Relaxed structures from a DFT study of an As vacancy near the interface of pseudomorphic Al0.25Ga0.75As on GaAs(001)

They can include metastable forms and reference structures, such as a clean host or a free molecule. Learned potentials proposed many of the starting structures, and made any amorphous part.

A periodic cell (Al12As95Ga84, charge -4, net moment 1 μB), relaxed in r2SCAN:
191
Lattice="11.3359 0 0 0 11.3359 0 0 0 34.0223" pbc="T T T"
As 1.423 1.425 0.701
As 7.091 1.425 0.703
As 4.265 4.265 0.706
As 9.933 4.266 0.705
As 1.425 7.093 0.704
As 7.092 7.093 0.702
As 4.266 9.932 0.704
As 9.933 9.935 0.707
Ga 2.853 0.021 2.13
Ga 8.52 0.023 2.137
Ga 0.021 2.855 2.135
Ga 5.688 2.854 2.135
Ga 2.855 5.689 2.137
Ga 8.523 5.691 2.132
Ga 0.023 8.525 2.134
Ga 5.69 8.522 2.135
As 4.27 1.436 3.545
As 9.94 1.441 3.55
As 1.437 4.272 3.55
As 7.107 4.274 3.545
As 4.275 7.106 3.55
As 9.942 7.108 3.545
As 1.441 9.944 3.548
As 7.105 9.941 3.55
Ga 0.026 0.028 4.981
Ga 5.687 0.023 4.98
Ga 2.858 2.855 4.98
Ga 8.53 2.869 4.981
Ga 0.028 5.7 4.98
Ga 5.701 5.696 4.981
Ga 2.863 8.53 4.981
Ga 8.534 8.532 4.98
As 1.438 1.445 6.394
As 7.109 1.444 6.378
As 4.277 4.276 6.379
As 9.944 4.291 6.39
As 1.442 7.12 6.387
As 7.124 7.111 6.389
As 4.278 9.941 6.396
As 9.953 9.945 6.388
Ga 2.837 0.004 7.832
Ga 8.535 0.037 7.813
Ga 0.028 2.881 7.829
Ga 5.696 2.862 7.815
Ga 2.87 5.702 7.813
Ga 8.553 5.72 7.846
Ga 0.031 8.533 7.844
Ga 5.714 8.53 7.829
As 4.27 1.437 9.202
As 9.944 1.456 9.215
As 1.435 4.32 9.221
As 7.117 4.284 9.216
As 4.289 7.111 9.215
As 7.153 9.937 9.221
As 9.962 7.129 9.267
As 1.435 9.938 9.259
Ga 5.703 0.01 10.613
Ga 2.844 2.87 10.613
Ga 8.537 2.878 10.656
Ga 5.711 5.704 10.656
Ga 0.114 5.785 10.742
Ga 2.816 8.436 10.694
Ga 8.619 8.617 10.742
Ga 11.269 11.319 10.693
As 7.093 1.441 12.026
As 1.424 1.453 11.989
As 4.274 4.26 12.027
As 4.287 9.927 11.989
As 9.95 4.31 12.054
As 7.143 7.117 12.054
As 1.348 7.268 12.23
As 10.101 9.851 12.23
Ga 2.804 5.704 13.372
Ga 2.781 11.283 13.381
Ga 8.537 11.307 13.371
Ga 0.005 2.838 13.451
Ga 5.673 2.84 13.458
Ga 8.602 5.769 13.545
Ga 5.672 8.508 13.451
As 4.226 1.394 14.815
As 9.854 1.442 14.845
As 7.106 4.272 14.843
As 4.274 7.023 14.845
As 10.098 7.266 14.753
As 1.413 4.27 14.856
As 7.103 9.915 14.856
Ga 1.475 9.977 14.917
Ga 2.794 2.796 16.239
Ga 11.241 5.699 16.208
Ga 2.744 8.389 16.175
Ga 8.532 8.408 16.211
Ga 11.221 11.248 16.172
Ga 5.628 11.297 16.235
Ga 8.463 2.832 16.261
Ga 5.665 5.631 16.258
As 1.345 1.355 17.634
As 4.191 9.852 17.634
As 7.044 1.384 17.676
As 4.22 4.214 17.675
As 9.9 4.23 17.682
As 1.387 7.006 17.699
As 7.06 7.064 17.682
As 9.842 9.894 17.698
Ga 2.793 11.296 19.035
Ga 5.633 2.8 19.08
Ga 11.311 2.79 19.067
Ga 2.791 5.613 19.097
Ga 8.474 5.641 19.078
Ga 5.622 8.479 19.066
Ga 11.309 8.477 19.052
Ga 8.444 11.293 19.097
As 4.206 1.372 20.502
As 9.881 1.382 20.515
As 1.38 4.196 20.535
As 7.053 4.22 20.517
As 4.216 7.049 20.515
As 9.894 7.06 20.514
As 1.386 9.89 20.506
As 7.028 9.881 20.536
Ga 2.802 2.786 21.928
Ga 8.473 2.805 21.923
Al 5.637 5.639 21.919
Al 11.304 5.637 21.919
Ga 2.8 8.473 21.916
Ga 8.471 8.47 21.922
Al 5.62 11.305 21.926
Al 11.305 11.302 21.914
As 1.381 1.375 23.361
As 7.047 1.385 23.352
As 4.223 4.22 23.351
As 9.89 4.226 23.357
As 1.383 7.053 23.353
As 7.052 7.051 23.357
As 4.214 9.89 23.361
As 9.891 9.891 23.353
Ga 5.644 2.811 24.768
Ga 11.311 2.81 24.767
Ga 2.81 5.643 24.763
Ga 8.477 5.644 24.77
Ga 5.642 8.479 24.767
Ga 11.31 8.477 24.767
Ga 2.804 11.307 24.776
Ga 8.476 11.312 24.763
As 4.226 1.393 26.201
As 9.893 1.393 26.199
As 1.393 4.228 26.199
As 7.06 4.228 26.202
As 4.227 7.06 26.199
As 9.895 7.062 26.202
As 1.389 9.892 26.206
As 7.061 9.896 26.199
Ga 2.819 2.82 27.617
Ga 8.487 2.819 27.617
Al 5.651 5.653 27.612
Al 11.32 5.652 27.611
Ga 2.819 8.485 27.618
Ga 8.486 8.489 27.617
Al 5.652 11.32 27.611
Al 11.317 11.321 27.613
As 1.399 1.4 29.038
As 7.067 1.4 29.038
As 4.239 4.241 29.04
As 9.908 4.24 29.04
As 1.399 7.066 29.04
As 7.067 7.069 29.038
As 4.24 9.908 29.039
As 9.906 9.909 29.041
Ga 2.832 0 30.459
Ga 8.499 0 30.46
Ga -0.001 2.833 30.46
Ga 5.667 2.833 30.46
Ga 2.832 5.667 30.46
Ga 8.501 5.669 30.46
Ga -0.001 8.501 30.46
Ga 5.667 8.501 30.46
As 4.25 1.417 31.888
As 9.918 1.418 31.888
As 1.417 4.251 31.888
As 7.085 4.252 31.888
As 4.251 7.085 31.888
As 9.919 7.086 31.889
As 1.417 9.919 31.889
As 7.085 9.919 31.888
Al 0.008 0.01 33.304
Al 5.676 0.009 33.304
Ga 2.844 2.845 33.312
Ga 8.512 2.845 33.313
Al 0.01 5.678 33.305
Al 5.677 5.677 33.305
Ga 2.845 8.512 33.312
Ga 8.513 8.514 33.313

A periodic cell (Al12As95Ga84, charge -4, net moment 1 μB), relaxed in r2SCAN:
191
Lattice="11.3359 0 0 0 11.3359 0 0 0 34.0223" pbc="T T T"
As 1.406 1.409 0.705
As 7.076 1.408 0.703
As 4.248 4.249 0.703
As 9.916 4.25 0.704
As 1.409 7.076 0.702
As 7.076 7.077 0.704
As 4.249 9.916 0.706
As 9.916 9.918 0.703
Ga 5.656 2.822 2.132
Ga 11.325 2.826 2.136
Ga 2.824 5.659 2.134
Ga 8.492 5.659 2.134
Ga 5.66 8.492 2.136
Ga 11.327 8.493 2.13
Ga 2.821 11.324 2.134
Ga 8.492 11.327 2.134
As 4.237 1.404 3.545
As 9.906 1.407 3.55
As 1.406 4.242 3.55
As 7.071 4.239 3.545
As 4.241 7.072 3.55
As 9.91 7.077 3.545
As 1.402 9.906 3.547
As 7.074 9.909 3.55
Ga 2.815 2.814 4.98
Ga 8.478 2.817 4.981
Ga 5.65 5.645 4.981
Ga 11.323 5.659 4.98
Ga 2.817 8.485 4.98
Ga 8.492 8.49 4.98
Ga 5.646 11.318 4.98
Ga 11.318 11.32 4.98
As 1.4 1.392 6.387
As 7.055 1.401 6.39
As 4.234 4.222 6.39
As 9.901 4.236 6.379
As 1.405 7.067 6.395
As 7.069 7.067 6.378
As 4.225 9.903 6.388
As 9.9 9.908 6.395
Ga 5.625 2.792 7.846
Ga 11.308 2.81 7.812
Ga 2.814 5.631 7.829
Ga 8.483 5.65 7.815
Ga 0.005 8.508 7.832
Ga 5.643 8.475 7.812
Ga 2.812 11.315 7.843
Ga 8.464 11.317 7.829
As 9.888 1.4 9.215
As 1.406 4.191 9.22
As 7.06 4.227 9.215
As 4.233 7.055 9.215
As 9.907 7.074 9.201
As 7.024 9.909 9.22
As 4.215 1.382 9.267
As 1.407 9.909 9.259
Ga 11.331 5.638 10.612
Ga 8.472 8.498 10.613
Ga 0.023 0.073 10.694
Ga 2.724 2.723 10.741
Ga 8.463 2.804 10.656
Ga 5.637 5.63 10.656
Ga 2.905 8.526 10.694
Ga 5.556 11.227 10.741
As 9.899 4.247 12.026
As 1.412 7.053 11.989
As 7.08 7.065 12.026
As 9.886 9.915 11.989
As 7.029 1.389 12.054
As 4.222 4.197 12.054
As 1.49 1.24 12.229
As 4.073 9.993 12.23
Ga 0.03 2.8 13.371
Ga 5.633 8.533 13.372
Ga 0.051 8.554 13.381
Ga 5.566 2.733 13.544
Ga 2.829 5.665 13.451
Ga 8.495 5.662 13.458
Ga 8.498 11.331 13.451
As 4.067 1.235 14.751
As 9.893 1.48 14.845
As 7.061 4.228 14.842
As 4.311 7.061 14.845
As 9.939 7.107 14.816
As 1.419 4.231 14.856
Ga 1.352 9.854 14.922
As 7.065 9.921 14.856
Ga 0.083 0.111 16.174
Ga 5.632 0.091 16.207
Ga 2.925 2.799 16.209
Ga 0.035 5.703 16.236
Ga 8.536 8.538 16.239
Ga 2.944 8.586 16.178
Ga 8.5 2.869 16.261
Ga 5.701 5.667 16.258
As 1.478 7.138 17.636
As 9.975 9.985 17.635
As 7.101 1.43 17.681
As 1.437 1.489 17.699
As 4.266 4.271 17.681
As 9.947 4.287 17.676
As 7.117 7.111 17.675
As 4.325 9.944 17.699
Ga 0.031 8.534 19.035
Ga 2.851 0.018 19.052
Ga 8.537 0.016 19.067
Ga 0.035 2.883 19.098
Ga 5.686 2.853 19.078
Ga 2.849 5.704 19.067
Ga 8.528 5.695 19.08
Ga 5.715 8.537 19.097
As 4.266 1.432 20.513
As 9.944 1.444 20.515
As 1.445 4.298 20.536
As 7.106 4.273 20.517
As 4.277 7.109 20.515
As 9.953 7.119 20.502
As 1.436 9.94 20.506
As 7.13 9.945 20.535
Al 0.023 0.02 21.913
Al 5.688 0.021 21.919
Ga 2.856 2.854 21.923
Ga 8.521 2.852 21.923
Al 0.02 5.705 21.926
Al 5.686 5.688 21.919
Ga 2.853 8.526 21.916
Ga 8.54 8.523 21.929
As 1.433 1.433 23.353
As 7.099 1.434 23.357
As 4.274 4.273 23.357
As 9.94 4.277 23.352
As 1.435 7.111 23.361
As 7.105 7.101 23.352
As 4.272 9.942 23.353
As 9.951 9.944 23.361
Ga 2.851 0.017 24.767
Ga 8.518 0.016 24.767
Ga 0.015 2.851 24.764
Ga 5.684 2.851 24.77
Ga 2.849 5.685 24.767
Ga 8.517 5.683 24.768
Ga 0.021 8.524 24.776
Ga 5.685 8.517 24.763
As 4.265 1.432 26.202
As 9.933 1.433 26.199
As 1.43 4.265 26.199
As 7.099 4.266 26.203
As 4.266 7.1 26.199
As 9.933 7.1 26.2
As 1.435 9.937 26.206
As 7.099 9.932 26.199
Al 0.009 0.013 27.613
Al 5.678 0.009 27.611
Ga 2.842 2.844 27.617
Ga 8.512 2.844 27.618
Al 0.009 5.678 27.611
Al 5.676 5.678 27.612
Ga 2.846 8.512 27.618
Ga 8.511 8.512 27.617
As 1.421 1.423 29.04
As 7.089 1.422 29.038
As 4.261 4.262 29.038
As 9.93 4.263 29.039
As 1.422 7.09 29.037
As 7.089 7.09 29.038
As 4.263 9.93 29.04
As 9.929 9.931 29.038
Ga 2.838 0.005 30.46
Ga 8.505 0.004 30.459
Ga 0.003 2.838 30.46
Ga 5.671 2.838 30.459
Ga 2.837 5.672 30.459
Ga 8.506 5.673 30.46
Ga 0.004 8.507 30.459
Ga 5.672 8.506 30.46
As 4.252 1.42 31.89
As 9.919 1.42 31.888
As 1.419 4.253 31.889
As 7.087 4.253 31.888
As 4.252 7.087 31.888
As 9.921 7.088 31.888
As 1.419 9.921 31.889
As 7.087 9.921 31.889
Ga 2.829 2.83 33.313
Ga 8.498 2.831 33.313
Al 5.664 5.664 33.305
Al 11.332 5.665 33.304
Ga 2.831 8.499 33.312
Ga 8.498 8.499 33.312
Al 5.663 11.331 33.305
Al 11.332 11.333 33.304

A periodic cell (Al12As95Ga84, charge -3), relaxed in r2SCAN:
191
Lattice="11.3359 0 0 0 11.3359 0 0 0 34.0223" pbc="T T T"
As 1.417 1.42 0.7
As 7.086 1.419 0.701
As 4.259 4.259 0.701
As 9.927 4.26 0.7
As 1.42 7.087 0.702
As 7.086 7.088 0.7
As 4.26 9.927 0.699
As 9.927 9.93 0.702
Ga 2.843 0.009 2.131
Ga 8.51 0.012 2.138
Ga 0.009 2.845 2.136
Ga 5.677 2.844 2.136
Ga 2.845 5.677 2.138
Ga 8.513 5.68 2.134
Ga 0.011 8.515 2.135
Ga 5.678 8.512 2.136
As 4.259 1.425 3.54
As 9.93 1.431 3.544
As 1.427 4.262 3.544
As 7.096 4.265 3.54
As 4.265 7.095 3.544
As 9.932 7.098 3.54
As 1.43 9.934 3.542
As 7.094 9.931 3.544
Ga 0.015 0.018 4.98
Ga 5.676 0.013 4.98
Ga 2.846 2.843 4.979
Ga 8.518 2.857 4.98
Ga 0.018 5.689 4.98
Ga 5.69 5.686 4.981
Ga 2.851 8.518 4.979
Ga 8.522 8.521 4.979
As 1.428 1.435 6.389
As 7.099 1.435 6.373
As 4.268 4.266 6.373
As 9.934 4.28 6.384
As 1.432 7.11 6.382
As 7.113 7.101 6.384
As 4.268 9.931 6.389
As 9.943 9.935 6.382
Ga 8.526 0.028 7.812
Ga 0.019 2.871 7.828
Ga 5.686 2.853 7.814
Ga 2.861 5.692 7.812
Ga 8.544 5.711 7.845
Ga 0.021 8.524 7.843
Ga 5.704 8.522 7.828
Ga 2.828 11.331 7.831
As 4.261 1.429 9.198
As 9.935 1.448 9.211
As 1.427 4.311 9.217
As 7.109 4.276 9.212
As 4.281 7.102 9.211
As 7.144 9.93 9.217
As 9.953 7.12 9.263
As 1.426 9.929 9.255
Ga 5.697 0.005 10.612
Ga 2.838 2.864 10.612
Ga 8.531 2.873 10.655
Ga 5.705 5.698 10.655
Ga 0.108 5.779 10.739
Ga 2.81 8.43 10.693
Ga 8.611 8.611 10.739
Ga 11.263 11.313 10.692
As 1.419 1.449 11.987
As 7.089 1.437 12.024
As 4.27 4.256 12.024
As 4.283 9.922 11.987
As 9.947 4.306 12.052
As 7.139 7.113 12.052
As 1.342 7.262 12.226
As 10.095 9.845 12.225
Ga 2.802 5.703 13.371
Ga 2.782 11.284 13.379
Ga 8.536 11.305 13.371
Ga 0.004 2.838 13.451
Ga 5.673 2.841 13.457
Ga 8.603 5.77 13.543
Ga 5.671 8.507 13.451
As 4.227 1.396 14.815
As 9.855 1.442 14.844
As 7.108 4.274 14.842
As 4.274 7.024 14.845
As 10.101 7.27 14.75
As 1.414 4.27 14.856
As 7.104 9.916 14.856
Ga 1.482 9.984 14.923
Ga 2.798 2.8 16.239
Ga 11.245 5.704 16.205
Ga 2.752 8.392 16.179
Ga 8.537 8.412 16.209
Ga 5.633 11.302 16.235
Ga 11.225 11.254 16.174
Ga 8.468 2.837 16.261
Ga 5.67 5.635 16.256
As 1.351 1.361 17.637
As 4.199 9.859 17.638
As 7.049 1.39 17.677
As 4.226 4.22 17.677
As 9.906 4.236 17.683
As 1.392 7.011 17.701
As 7.066 7.07 17.683
As 9.848 9.899 17.7
Ga 2.801 11.305 19.036
Ga 5.641 2.808 19.08
Ga 11.32 2.799 19.067
Ga 2.799 5.621 19.097
Ga 8.483 5.649 19.078
Ga 5.632 8.487 19.066
Ga 11.318 8.485 19.052
Ga 8.453 11.301 19.097
As 4.216 1.383 20.507
As 9.891 1.393 20.518
As 1.391 4.206 20.539
As 7.063 4.229 20.521
As 4.226 7.06 20.518
As 9.903 7.07 20.518
As 1.396 9.899 20.51
As 7.039 9.89 20.54
Ga 2.812 2.797 21.93
Ga 8.484 2.815 21.924
Al 11.315 5.648 21.92
Al 5.648 5.651 21.92
Ga 2.811 8.483 21.917
Ga 8.482 8.481 21.923
Al 5.631 11.316 21.927
Al 11.315 11.314 21.914
As 1.392 1.386 23.366
As 7.059 1.396 23.357
As 4.235 4.232 23.356
As 9.902 4.237 23.361
As 1.394 7.064 23.358
As 7.063 7.062 23.361
As 4.226 9.902 23.365
As 9.903 9.904 23.358
Ga 5.653 2.82 24.769
Ga 11.32 2.819 24.768
Ga 2.819 5.652 24.765
Ga 8.486 5.653 24.771
Ga 5.652 8.488 24.768
Ga 11.319 8.486 24.769
Ga 2.813 11.316 24.777
Ga 8.485 11.322 24.765
As 4.236 1.404 26.204
As 9.903 1.404 26.203
As 1.404 4.237 26.203
As 7.071 4.237 26.206
As 4.236 7.071 26.203
As 9.904 7.072 26.206
As 1.4 9.901 26.21
As 7.072 9.906 26.203
Ga 2.825 2.826 27.62
Ga 8.492 2.825 27.621
Al 5.659 5.66 27.613
Al 11.327 5.659 27.612
Ga 2.825 8.49 27.622
Ga 8.492 8.494 27.62
Al 5.659 11.328 27.612
Al 11.324 11.328 27.613
As 1.405 1.406 29.041
As 7.073 1.406 29.042
As 4.247 4.248 29.042
As 9.915 4.248 29.041
As 1.405 7.073 29.043
As 7.073 7.074 29.042
As 4.247 9.915 29.041
As 9.914 9.916 29.043
Ga 5.664 2.831 30.463
Ga 11.333 2.832 30.463
Ga 2.831 5.665 30.464
Ga 8.499 5.666 30.463
Ga 5.665 8.5 30.463
Ga 11.333 8.499 30.463
Ga 2.83 11.333 30.462
Ga 8.498 11.334 30.464
As 4.248 1.417 31.885
As 9.916 1.417 31.885
As 1.416 4.249 31.886
As 7.084 4.249 31.885
As 4.248 7.085 31.885
As 9.916 7.085 31.886
As 1.416 9.917 31.885
As 7.084 9.917 31.886
Al 0.003 0.005 33.304
Al 5.671 0.004 33.304
Ga 2.837 2.838 33.315
Ga 8.505 2.838 33.316
Al 0.004 5.673 33.305
Al 5.671 5.672 33.304
Ga 2.838 8.505 33.315
Ga 8.506 8.507 33.316

A periodic cell (Al12As95Ga84, charge -3), relaxed in r2SCAN:
191
Lattice="11.3359 0 0 0 11.3359 0 0 0 34.0223" pbc="T T T"
As 1.406 1.409 0.702
As 7.076 1.408 0.7
As 4.248 4.249 0.7
As 9.917 4.25 0.701
As 1.409 7.076 0.699
As 7.077 7.077 0.701
As 4.249 9.916 0.702
As 9.916 9.919 0.699
Ga 5.655 2.822 2.134
Ga 11.324 2.826 2.138
Ga 2.824 5.658 2.135
Ga 8.492 5.659 2.136
Ga 5.659 8.491 2.138
Ga 11.326 8.493 2.131
Ga 2.821 11.324 2.135
Ga 8.491 11.327 2.135
As 4.237 1.403 3.54
As 9.905 1.406 3.544
As 1.405 4.241 3.544
As 7.071 4.239 3.54
As 4.24 7.071 3.544
As 9.91 7.076 3.54
As 1.401 9.905 3.542
As 7.073 9.909 3.544
Ga 2.815 2.813 4.979
Ga 8.478 2.817 4.98
Ga 5.65 5.645 4.981
Ga 11.322 5.659 4.98
Ga 2.817 8.485 4.979
Ga 8.492 8.489 4.979
Ga 5.646 11.318 4.98
Ga 11.318 11.32 4.98
As 1.401 1.393 6.382
As 7.055 1.401 6.383
As 4.234 4.222 6.383
As 9.901 4.237 6.373
As 1.405 7.068 6.389
As 7.07 7.068 6.373
As 4.226 9.903 6.382
As 9.9 9.908 6.389
Ga 5.625 2.792 7.845
Ga 11.308 2.81 7.812
Ga 2.814 5.631 7.827
Ga 8.482 5.649 7.814
Ga 0.004 8.507 7.831
Ga 5.643 8.475 7.812
Ga 2.811 11.314 7.842
Ga 8.464 11.317 7.827
As 9.887 1.4 9.211
As 1.406 4.191 9.216
As 7.06 4.227 9.212
As 4.233 7.054 9.211
As 9.907 7.074 9.198
As 7.024 9.909 9.216
As 4.215 1.382 9.263
As 1.406 9.909 9.254
Ga 11.331 5.638 10.611
Ga 8.471 8.498 10.612
Ga 0.023 0.073 10.692
Ga 2.724 2.724 10.739
Ga 8.463 2.804 10.655
Ga 5.637 5.63 10.655
Ga 2.906 8.525 10.692
Ga 5.557 11.227 10.739
As 9.899 4.247 12.024
As 1.413 7.053 11.986
As 7.079 7.066 12.024
As 9.887 9.916 11.987
As 7.029 1.389 12.052
As 4.222 4.197 12.052
As 1.49 1.241 12.225
As 4.074 9.993 12.225
Ga 0.031 2.8 13.371
Ga 5.633 8.534 13.371
Ga 0.052 8.554 13.378
Ga 5.566 2.733 13.543
Ga 2.829 5.665 13.451
Ga 8.495 5.662 13.457
Ga 8.498 11.332 13.451
As 4.066 1.235 14.751
As 9.894 1.48 14.844
As 7.062 4.228 14.842
As 4.312 7.062 14.845
As 9.941 7.109 14.815
As 1.42 4.232 14.856
Ga 1.35 9.852 14.925
As 7.066 9.922 14.856
Ga 0.082 0.111 16.174
Ga 5.632 0.091 16.206
Ga 2.924 2.799 16.209
Ga 0.034 5.703 16.235
Ga 8.537 8.538 16.239
Ga 2.944 8.584 16.18
Ga 8.5 2.869 16.261
Ga 5.702 5.666 16.256
As 1.477 7.137 17.638
As 9.975 9.985 17.638
As 7.1 1.43 17.683
As 1.437 1.488 17.701
As 4.267 4.271 17.683
As 9.947 4.287 17.677
As 7.116 7.11 17.677
As 4.325 9.944 17.701
Ga 0.032 8.535 19.036
Ga 2.851 0.019 19.052
Ga 8.537 0.017 19.068
Ga 0.036 2.884 19.097
Ga 5.687 2.854 19.078
Ga 2.85 5.704 19.067
Ga 8.529 5.695 19.08
Ga 5.715 8.537 19.097
As 4.267 1.434 20.518
As 9.944 1.446 20.519
As 1.446 4.297 20.541
As 7.107 4.273 20.521
As 4.277 7.111 20.518
As 9.954 7.121 20.507
As 1.438 9.94 20.51
As 7.13 9.946 20.54
Al 0.023 0.021 21.914
Al 5.689 0.021 21.92
Ga 2.856 2.854 21.924
Ga 8.522 2.852 21.924
Al 0.021 5.705 21.927
Al 5.686 5.689 21.92
Ga 2.854 8.526 21.917
Ga 8.539 8.524 21.93
As 1.433 1.433 23.358
As 7.099 1.434 23.361
As 4.274 4.273 23.361
As 9.941 4.278 23.357
As 1.435 7.111 23.365
As 7.105 7.101 23.356
As 4.273 9.942 23.358
As 9.951 9.945 23.366
Ga 2.85 0.017 24.769
Ga 8.518 0.016 24.768
Ga 0.015 2.851 24.765
Ga 5.684 2.85 24.771
Ga 2.849 5.685 24.768
Ga 8.517 5.683 24.769
Ga 0.021 8.524 24.777
Ga 5.684 8.517 24.765
As 4.264 1.433 26.206
As 9.932 1.434 26.203
As 1.431 4.265 26.203
As 7.1 4.265 26.206
As 4.266 7.1 26.203
As 9.932 7.101 26.204
As 1.436 9.937 26.21
As 7.099 9.932 26.203
Al 0.009 0.012 27.614
Al 5.677 0.009 27.612
Ga 2.842 2.844 27.62
Ga 8.511 2.844 27.621
Al 0.009 5.678 27.612
Al 5.677 5.678 27.613
Ga 2.846 8.512 27.622
Ga 8.511 8.511 27.62
As 1.421 1.423 29.043
As 7.088 1.421 29.042
As 4.262 4.263 29.042
As 9.931 4.263 29.042
As 1.421 7.089 29.041
As 7.089 7.089 29.042
As 4.264 9.931 29.043
As 9.93 9.932 29.041
Ga 2.837 0.003 30.463
Ga 8.504 0.003 30.463
Ga 0.002 2.838 30.464
Ga 5.67 2.837 30.463
Ga 2.836 5.671 30.463
Ga 8.505 5.671 30.463
Ga 0.003 8.506 30.462
Ga 5.671 8.505 30.464
As 4.251 1.419 31.886
As 9.919 1.42 31.885
As 1.419 4.252 31.886
As 7.087 4.252 31.885
As 4.252 7.087 31.885
As 9.919 7.088 31.885
As 1.419 9.92 31.885
As 7.087 9.92 31.886
Ga 2.829 2.83 33.316
Ga 8.498 2.831 33.316
Al 5.664 5.664 33.304
Al 11.332 5.665 33.304
Ga 2.831 8.498 33.315
Ga 8.498 8.499 33.315
Al 5.663 11.331 33.305
Al 11.331 11.333 33.304

A periodic cell (Al12As95Ga84, charge -2, net moment 1 μB), relaxed in r2SCAN:
191
Lattice="11.3359 0 0 0 11.3359 0 0 0 34.0223" pbc="T T T"
As 1.42 1.422 0.7
As 7.088 1.421 0.702
As 4.261 4.261 0.702
As 9.929 4.262 0.7
As 1.422 7.09 0.704
As 7.088 7.09 0.701
As 4.261 9.929 0.7
As 9.929 9.931 0.703
Ga 2.846 0.013 2.128
Ga 8.514 0.015 2.135
Ga 0.012 2.848 2.132
Ga 5.68 2.847 2.134
Ga 2.848 5.681 2.135
Ga 8.516 5.683 2.131
Ga 0.015 8.518 2.135
Ga 5.681 8.515 2.132
As 4.263 1.429 3.541
As 9.934 1.434 3.544
As 1.43 4.266 3.543
As 7.1 4.268 3.541
As 4.268 7.1 3.544
As 9.935 7.101 3.541
As 1.435 9.939 3.544
As 7.098 9.934 3.543
Ga 0.021 0.025 4.976
Ga 5.683 0.018 4.974
Ga 2.851 2.849 4.973
Ga 8.524 2.861 4.975
Ga 0.021 5.692 4.974
Ga 5.694 5.691 4.976
Ga 2.858 8.524 4.975
Ga 8.525 8.524 4.974
As 1.433 1.444 6.39
As 7.105 1.438 6.372
As 4.271 4.272 6.372
As 9.939 4.284 6.384
As 1.437 7.115 6.378
As 7.117 7.106 6.384
As 4.277 9.936 6.39
As 9.948 9.94 6.378
Ga 2.84 0.007 7.819
Ga 8.533 0.031 7.802
Ga 0.025 2.881 7.825
Ga 5.693 2.86 7.803
Ga 2.864 5.7 7.802
Ga 8.545 5.712 7.836
Ga 0.027 8.53 7.829
Ga 5.713 8.528 7.825
As 4.272 1.439 9.195
As 9.939 1.453 9.21
As 1.431 4.327 9.222
As 7.112 4.279 9.212
As 4.286 7.106 9.21
As 1.435 9.938 9.241
As 7.16 9.934 9.221
As 9.958 7.125 9.255
Ga 5.712 0.017 10.6
Ga 2.849 2.879 10.6
Ga 8.538 2.878 10.649
Ga 5.71 5.705 10.649
Ga 0.096 5.79 10.735
Ga 2.821 8.452 10.673
Ga 8.622 8.599 10.735
Ga 11.285 11.324 10.673
As 7.102 1.439 12.025
As 1.428 1.464 11.972
As 4.272 4.269 12.025
As 4.298 9.931 11.972
As 9.947 4.309 12.053
As 7.142 7.114 12.053
As 1.363 7.274 12.217
As 10.106 9.866 12.216
Ga 2.791 11.293 13.346
Ga 0.015 2.844 13.439
Ga 2.802 5.704 13.392
Ga 5.677 8.518 13.439
Ga 8.537 11.304 13.391
Ga 5.67 2.837 13.455
Ga 8.598 5.765 13.541
As 10.096 7.264 14.744
As 4.22 1.388 14.809
As 9.883 1.428 14.838
As 7.102 4.268 14.838
As 4.26 7.051 14.838
Ga 1.442 9.944 14.813
As 1.41 4.27 14.859
As 7.104 9.912 14.859
Ga 2.798 2.796 16.233
Ga 11.232 5.697 16.203
Ga 2.734 8.389 16.233
Ga 8.53 8.398 16.207
Ga 11.222 11.237 16.228
Ga 5.629 11.301 16.229
Ga 8.468 2.825 16.276
Ga 5.658 5.635 16.272
As 1.36 1.351 17.634
As 4.188 9.867 17.635
As 7.042 1.382 17.676
As 4.218 4.213 17.675
As 9.9 4.231 17.683
As 1.367 7.001 17.709
As 7.061 7.064 17.683
As 9.838 9.875 17.709
Ga 5.638 2.805 19.088
Ga 11.306 2.788 19.07
Ga 2.799 5.614 19.106
Ga 8.475 5.642 19.088
Ga 5.622 8.474 19.07
Ga 11.308 8.476 19.081
Ga 2.799 11.302 19.058
Ga 8.446 11.301 19.105
As 4.214 1.382 20.511
As 9.885 1.386 20.52
As 1.384 4.196 20.531
As 7.058 4.223 20.524
As 4.218 7.055 20.52
As 9.892 7.06 20.526
As 1.392 9.893 20.517
As 7.03 9.884 20.533
Ga 2.808 2.795 21.939
Ga 8.479 2.81 21.934
Al 5.643 5.646 21.927
Al 11.31 5.638 21.925
Ga 2.806 8.478 21.93
Ga 8.471 8.475 21.932
Al 5.629 11.312 21.932
Al 11.31 11.31 21.924
As 1.387 1.383 23.367
As 7.055 1.39 23.358
As 4.23 4.229 23.358
As 9.898 4.231 23.364
As 1.389 7.056 23.358
As 7.056 7.058 23.364
As 4.224 9.898 23.366
As 9.896 9.899 23.358
Ga 5.649 2.817 24.774
Ga 11.317 2.815 24.776
Ga 2.815 5.649 24.772
Ga 8.483 5.65 24.777
Ga 5.647 8.484 24.776
Ga 11.314 8.482 24.772
Ga 2.81 11.313 24.782
Ga 8.482 11.318 24.773
As 4.232 1.401 26.204
As 9.899 1.401 26.205
As 1.401 4.234 26.205
As 7.068 4.233 26.206
As 4.232 7.068 26.205
As 9.9 7.069 26.206
As 1.396 9.897 26.208
As 7.069 9.902 26.205
Ga 2.823 2.824 27.625
Ga 8.49 2.823 27.625
Al 5.657 5.658 27.616
Al 11.325 5.658 27.615
Ga 2.822 8.489 27.626
Ga 8.491 8.492 27.625
Al 5.657 11.326 27.615
Al 11.323 11.325 27.616
As 1.403 1.404 29.042
As 7.071 1.404 29.043
As 4.245 4.246 29.043
As 9.914 4.247 29.043
As 1.403 7.071 29.044
As 7.072 7.073 29.043
As 4.245 9.914 29.042
As 9.913 9.914 29.044
Ga 5.664 2.831 30.465
Ga 11.332 2.832 30.465
Ga 2.831 5.665 30.465
Ga 8.499 5.666 30.465
Ga 5.664 8.499 30.465
Ga 11.332 8.499 30.465
Ga 2.83 11.333 30.464
Ga 8.498 11.333 30.465
As 4.248 1.417 31.886
As 9.916 1.417 31.886
As 1.416 4.25 31.886
As 7.084 4.249 31.886
As 4.248 7.085 31.886
As 9.917 7.086 31.887
As 1.416 9.917 31.886
As 7.084 9.917 31.886
Al 0.004 0.006 33.304
Al 5.673 0.006 33.304
Ga 2.839 2.84 33.314
Ga 8.506 2.84 33.315
Al 0.006 5.675 33.305
Al 5.673 5.673 33.304
Ga 2.839 8.507 33.314
Ga 8.507 8.508 33.316
